Simulation summary

r2SCAN run on amorphous multicomponent oxide with In, Ga and Zn cations in a mole ratio of 1:3:6, O atom (bonded to 1 In, 1 Ga and 1 Zn; 2.91 Å from the defect) at an O vacancy with one H 2.9 Å away (charge -1; as H on metal; the missing O was bonded to 1 Ga and 3 Zn; the metals nearest to the vacant site are Zn at 1.7 Å, Ga at 1.7 Å, Zn at 1.7 Å, Zn at 2.6 Å and Zn at 2.9 Å) (remark: not checked against measurements; a learned potential made the glass; metals trap two of the electrons, and in HSE06 such forms are almost never as stable as charge +1; without the cell's charged background, about 0.2 eV higher per unit of positive charge; with the core hole its sign may differ) finished: initial-state O 1s binding-energy shift (relative to its element's mean in the defect-free film) = -0.46 eV, initial-state O 1s binding-energy shift (relative to the same atom without the defect) = -0.36 eV
r2SCAN run on amorphous ternary oxide containing gallium and zinc in a mole ratio of 2 to 1, O atom (bonded to 3 Ga; 3.03 Å from the defect) at interstitial H (charge -1; as a hydroxyl; nearest metals Ga at 2.4 Å, Zn at 2.5 Å, Zn at 2.6 Å, Zn at 2.6 Å and Ga at 2.7 Å) (remark: not checked against measurements; a learned potential made the glass; metals trap two of the electrons; includes a lasting rearrangement of the glass; without the cell's charged background, about 0.2 eV higher per unit of positive charge; with the core hole its sign may differ) finished: initial-state O 1s binding-energy shift (relative to its element's mean in the defect-free film) = 0.19 eV, initial-state O 1s binding-energy shift (relative to the same atom without the defect) = 0.17 eV
r2SCAN run on amorphous multicomponent oxide with In, Ga and Zn cations in a mole ratio of 1:3:2, O atom (bonded to 1 Ga and 2 Zn; 2.54 Å from the defect) at an O vacancy with one H 2.2 Å away (charge -1; as H on metal; the missing O was bonded to 3 Ga; the metals nearest to the vacant site are Ga at 1.6 Å, Ga at 1.6 Å, Ga at 2.5 Å, Ga at 3.2 Å and Ga at 3.3 Å) (remark: not checked against measurements; a learned potential made the glass; metals trap two of the electrons, and in HSE06 such forms are almost never as stable as charge +1; without the cell's charged background, about 0.2 eV higher per unit of positive charge; with the core hole its sign may differ) finished: initial-state O 1s binding-energy shift (relative to its element's mean in the defect-free film) = -0.42 eV, initial-state O 1s binding-energy shift (relative to the same atom without the defect) = -0.26 eV
r2SCAN run on amorphous In-Ga-Zn oxide (In:Ga:Zn = 2:3:1), O atom (bonded to 2 In and 1 Ga; 2.56 Å from the defect) at an O vacancy holding one H (charge +1; as H on metal; the missing O was bonded to 2 In, 1 Ga and 1 Zn; nearest metals Ga at 2.1 Å, In at 2.2 Å, Zn at 2.3 Å, In at 2.9 Å and Ga at 3.5 Å) (remark: not checked against measurements; a learned potential made the glass; without the cell's charged background, about 0.2 eV higher per unit of positive charge; with the core hole its sign may differ) finished: initial-state O 1s binding-energy shift (relative to its element's mean in the defect-free film) = 0.18 eV, initial-state O 1s binding-energy shift (relative to the same atom without the defect) = 0.29 eV
r2SCAN run on amorphous multicomponent oxide with In, Ga and Zn cations in a mole ratio of 3:2:1, O atom (bonded to 2 In and 1 Ga; 2.77 Å from the defect) at an O vacancy (charge +2; the missing O was bonded to 1 In and 2 Ga; nearest metals Ga at 1.7 Å, In at 2.3 Å, Ga at 2.9 Å, Ga at 3.0 Å and In at 3.5 Å) (remark: not checked against measurements; a learned potential made the glass; without the cell's charged background, about 0.2 eV higher per unit of positive charge; with the core hole its sign may differ) finished: initial-state O 1s binding-energy shift (relative to its element's mean in the defect-free film) = 0.15 eV, initial-state O 1s binding-energy shift (relative to the same atom without the defect) = 0.28 eV
r2SCAN run on amorphous ternary oxide containing indium and gallium in a mole ratio of 1 to 1, O atom (bonded to 3 In and 1 Ga; 3.21 Å from the defect) at an O vacancy holding one H (charge +1; as H on metal; the missing O was bonded to 3 Ga; nearest metals Ga at 1.7 Å, Ga at 2.0 Å, Ga at 2.3 Å, Ga at 3.3 Å and In at 3.5 Å) (remark: not checked against measurements; a learned potential made the glass; without the cell's charged background, about 0.2 eV higher per unit of positive charge; with the core hole its sign may differ) finished: initial-state O 1s binding-energy shift (relative to its element's mean in the defect-free film) = 0.65 eV, initial-state O 1s binding-energy shift (relative to the same atom without the defect) = 0.02 eV
r2SCAN run on amorphous In₂O₃, O atom (bonded to 3 In; 3.02 Å from the defect) at interstitial H (charge -1; as a hydroxyl; nearest metals In at 2.3 Å, In at 2.7 Å, In at 2.7 Å, In at 2.8 Å and In at 3.1 Å) (remark: not checked against measurements; a learned potential made the glass; it may ionize in a larger cell; metals trap two of the electrons, and in HSE06 such forms are almost never as stable as charge +1; includes a lasting rearrangement of the glass; without the cell's charged background, about 0.2 eV higher per unit of positive charge; with the core hole its sign may differ) finished: initial-state O 1s binding-energy shift (relative to its element's mean in the defect-free film) = -0.18 eV, initial-state O 1s binding-energy shift (relative to the same atom without the defect) = 0.04 eV
r2SCAN run on amorphous In-Zn oxide (In:Zn = 5:1), O atom (bonded to 3 In and 1 Zn; 3.04 Å from the defect) at an O vacancy holding one H (charge +1; as H on metal; the missing O was bonded to 3 In; nearest metals In at 2.0 Å, In at 2.0 Å, In at 2.2 Å, Zn at 3.3 Å and In at 3.6 Å) (remark: not checked against measurements; a learned potential made the glass; without the cell's charged background, about 0.2 eV higher per unit of positive charge; with the core hole its sign may differ) finished: initial-state O 1s binding-energy shift (relative to its element's mean in the defect-free film) = 0.46 eV, initial-state O 1s binding-energy shift (relative to the same atom without the defect) = 0.17 eV
r2SCAN run on amorphous multicomponent oxide with In, Ga and Zn cations in a mole ratio of 1:4:1, O atom (bonded to 1 In and 2 Ga; 2.55 Å from the defect) at an O vacancy holding one H (charge -1; as H on metal; the missing O was bonded to 3 Ga; nearest metals Ga at 1.6 Å, Ga at 1.7 Å, Ga at 2.1 Å, Ga at 3.4 Å and Ga at 3.5 Å) (remark: not checked against measurements; a learned potential made the glass; metals trap two of the electrons, and in HSE06 such forms are almost never as stable as charge +1; without the cell's charged background, about 0.2 eV higher per unit of positive charge; with the core hole its sign may differ) finished: initial-state O 1s binding-energy shift (relative to its element's mean in the defect-free film) = -0.01 eV, initial-state O 1s binding-energy shift (relative to the same atom without the defect) = -0.07 eV
r2SCAN run on amorphous multicomponent oxide with In, Ga and Zn cations in a mole ratio of 3:1:1, O atom (bonded to 3 In and 1 Zn; 3.41 Å from the defect) at interstitial H (charge +1; as a hydroxyl; nearest metals In at 2.5 Å, Ga at 2.6 Å, Zn at 2.6 Å, In at 2.6 Å and In at 2.7 Å) (remark: not checked against measurements; a learned potential made the glass; without the cell's charged background, about 0.2 eV higher per unit of positive charge; with the core hole its sign may differ) finished: initial-state O 1s binding-energy shift (relative to its element's mean in the defect-free film) = 0.12 eV, initial-state O 1s binding-energy shift (relative to the same atom without the defect) = 0.07 eV
r2SCAN run on amorphous multicomponent oxide with In, Ga and Zn cations in a mole ratio of 2:1:2, O atom (bonded to 2 In, 1 Ga and 1 Zn; 2.88 Å from the defect) at an O vacancy (charge +2; the missing O was bonded to 2 In, 1 Ga and 1 Zn; nearest metals Ga at 1.6 Å, Zn at 1.9 Å, In at 2.5 Å, In at 2.7 Å and In at 3.3 Å) (remark: not checked against measurements; a learned potential made the glass; includes a lasting rearrangement of the glass; without the cell's charged background, about 0.2 eV higher per unit of positive charge; with the core hole its sign may differ) finished: initial-state O 1s binding-energy shift (relative to its element's mean in the defect-free film) = 0.37 eV, initial-state O 1s binding-energy shift (relative to the same atom without the defect) = 0.56 eV
r2SCAN run on amorphous ternary oxide containing indium and gallium in a mole ratio of 2 to 1, O atom (neighbours Ga at 1.84 Å (which has 4 O), Ga at 2.05 Å (5 O), In at 2.21 Å (6 O), In at 2.43 Å (6 O); 2.68 Å from the defect) at an O vacancy (charge 0; the missing O was bonded to 1 In and 2 Ga; nearest metals Ga at 1.5 Å, In at 2.1 Å, Ga at 2.1 Å, In at 3.0 Å and In at 3.5 Å) (remark: not checked against measurements; a learned potential made the glass; with the core hole its sign may differ) finished: initial-state O 1s binding-energy shift (relative to its element's mean in the defect-free film) = 0.69 eV, initial-state O 1s binding-energy shift (relative to the same atom without the defect) = 0.34 eV
r2SCAN run on amorphous ternary oxide containing gallium and zinc in a mole ratio of 5 to 1, O atom (bonded to 3 Ga; 2.63 Å from the defect) at interstitial H (charge -1; as H on metal; nearest metals Ga at 1.6 Å, Ga at 2.3 Å, Ga at 2.8 Å, Ga at 2.9 Å and Zn at 3.0 Å) (remark: not checked against measurements; a learned potential made the glass; usually not the lowest form at this charge; without the cell's charged background, about 0.2 eV higher per unit of positive charge; with the core hole its sign may differ) finished: initial-state O 1s binding-energy shift (relative to its element's mean in the defect-free film) = 0.56 eV, initial-state O 1s binding-energy shift (relative to the same atom without the defect) = -0.20 eV
r2SCAN run on amorphous multicomponent oxide with In, Ga and Zn cations in a mole ratio of 1:1:2, O atom (bonded to 3 In and 1 Zn; 3.49 Å from the defect) at an O vacancy (charge +2; the missing O was bonded to 1 In and 2 Ga; nearest metals Ga at 1.8 Å, In at 2.4 Å, Ga at 2.7 Å, Ga at 3.2 Å and In at 3.6 Å) (remark: not checked against measurements; a learned potential made the glass; without the cell's charged background, about 0.2 eV higher per unit of positive charge; with the core hole its sign may differ) finished: initial-state O 1s binding-energy shift (relative to its element's mean in the defect-free film) = -0.24 eV, initial-state O 1s binding-energy shift (relative to the same atom without the defect) = 0.11 eV
r2SCAN run on amorphous Ga-Zn oxide (Ga:Zn = 1:5), O atom (bonded to 4 Zn; 3.13 Å from the defect) at interstitial H (charge +1; as a hydroxyl; nearest metals Zn at 2.3 Å, Zn at 2.5 Å, Zn at 2.5 Å, Zn at 2.6 Å and Zn at 2.7 Å) (remark: not checked against measurements; a learned potential made the glass; without the cell's charged background, about 0.2 eV higher per unit of positive charge; with the core hole its sign may differ) finished: initial-state O 1s binding-energy shift (relative to its element's mean in the defect-free film) = -0.20 eV, initial-state O 1s binding-energy shift (relative to the same atom without the defect) = 0.10 eV
r2SCAN run on amorphous ternary oxide containing gallium and zinc in a mole ratio of 1 to 2, O atom (bonded to 1 Ga and 2 Zn; 3.47 Å from the defect) at interstitial H (charge -1; as H on metal; nearest metals Zn at 1.6 Å, Zn at 1.7 Å, Ga at 2.5 Å, Zn at 2.9 Å and Zn at 2.9 Å) (remark: not checked against measurements; a learned potential made the glass; usually not the lowest form at this charge; includes a lasting rearrangement of the glass; without the cell's charged background, about 0.2 eV higher per unit of positive charge; with the core hole its sign may differ) finished: initial-state O 1s binding-energy shift (relative to its element's mean in the defect-free film) = -0.12 eV, initial-state O 1s binding-energy shift (relative to the same atom without the defect) = 0.20 eV
r2SCAN run on amorphous multicomponent oxide with In, Ga and Zn cations in a mole ratio of 2:1:3, O atom (bonded to 2 In, 1 Ga and 1 Zn; to 1 In, 1 Ga and 1 Zn without the defect; 2.88 Å from the defect) at interstitial H (charge -1; as a hydroxyl; nearest metals Zn at 2.5 Å, Zn at 2.6 Å, Zn at 2.6 Å, Ga at 2.7 Å and In at 2.7 Å) (remark: not checked against measurements; a learned potential made the glass; it may ionize in a larger cell; metals trap two of the electrons, and in HSE06 such forms are almost never as stable as charge +1; without the cell's charged background, about 0.2 eV higher per unit of positive charge; with the core hole its sign may differ) finished: initial-state O 1s binding-energy shift (relative to its element's mean in the defect-free film) = 0.26 eV, initial-state O 1s binding-energy shift (relative to the same atom without the defect) = 0.20 eV
r2SCAN run on amorphous Ga₂O₃, O atom (bonded to 3 Ga; to 4 Ga without the defect; 2.51 Å from the defect) at interstitial H (charge -1; as a hydroxyl; nearest metals Ga at 2.4 Å, Ga at 2.5 Å, Ga at 2.7 Å, Ga at 2.9 Å and Ga at 3.2 Å) (remark: not checked against measurements; a learned potential made the glass; metals trap two of the electrons; includes a lasting rearrangement of the glass; without the cell's charged background, about 0.2 eV higher per unit of positive charge; with the core hole its sign may differ) finished: initial-state O 1s binding-energy shift (relative to its element's mean in the defect-free film) = -0.09 eV, initial-state O 1s binding-energy shift (relative to the same atom without the defect) = -1.39 eV
r2SCAN run on amorphous In-Zn oxide (In:Zn = 1:3), O atom (bonded to 1 In and 3 Zn; 3.95 Å from the defect) at an O vacancy holding two H (charge +2; as one H on metal and a hydroxyl; the missing O was bonded to 3 In and 1 Zn; nearest metals Zn at 1.7 Å, In at 2.0 Å, In at 2.6 Å, In at 3.0 Å and In at 3.6 Å) (remark: not checked against measurements; a learned potential made the glass; without the cell's charged background, about 0.2 eV higher per unit of positive charge; with the core hole its sign may differ) finished: initial-state O 1s binding-energy shift (relative to its element's mean in the defect-free film) = 0.05 eV, initial-state O 1s binding-energy shift (relative to the same atom without the defect) = 0.01 eV
r2SCAN run on amorphous ternary oxide containing indium and zinc in a mole ratio of 1 to 2, O atom (bonded to 3 In and 1 Zn; 3.06 Å from the defect) at two interstitial H from a split H2 (charge 0; as one H on metal and a hydroxyl; the metals nearest to either H are Zn at 1.6 Å, Zn at 2.4 Å, Zn at 2.4 Å, Zn at 2.5 Å and In at 2.6 Å) (remark: not checked against measurements; a learned potential made the glass; with the core hole its sign may differ) finished: initial-state O 1s binding-energy shift (relative to its element's mean in the defect-free film) = 0.02 eV, initial-state O 1s binding-energy shift (relative to the same atom without the defect) = 0.03 eV
r2SCAN run on amorphous ternary oxide containing indium and zinc in a mole ratio of 2 to 1, O atom (bonded to 2 In and 2 Zn; 3.80 Å from the defect) at an O vacancy (charge +2; the missing O was bonded to 3 In and 1 Zn; nearest metals In at 2.3 Å, Zn at 2.4 Å, In at 2.7 Å, In at 2.8 Å and In at 3.0 Å) (remark: not checked against measurements; a learned potential made the glass; includes a lasting rearrangement of the glass; without the cell's charged background, about 0.2 eV higher per unit of positive charge; with the core hole its sign may differ) finished: initial-state O 1s binding-energy shift (relative to its element's mean in the defect-free film) = 0.30 eV, initial-state O 1s binding-energy shift (relative to the same atom without the defect) = 0.08 eV
r2SCAN run on amorphous InGaZnO4 of low density (5.53 g/cm³), O atom (bonded to 4 In; 3.40 Å from the defect) at interstitial H (charge +1; as a hydroxyl; nearest metals In at 2.5 Å, In at 2.6 Å, Ga at 2.9 Å, In at 3.2 Å and In at 3.5 Å) (remark: not checked against measurements; a learned potential made the glass; without the cell's charged background, about 0.2 eV higher per unit of positive charge; with the core hole its sign may differ) finished: initial-state O 1s binding-energy shift (relative to its element's mean in the defect-free film) = 0.28 eV, initial-state O 1s binding-energy shift (relative to the same atom without the defect) = 0.35 eV